PtTeS on WSeS by r2SCAN+rVV10 with HSE06 band edges (remark: this method failed a lab check: barrier for holes) => valence band discontinuity ΔEv (positive if higher in WSeS) 0.526 eV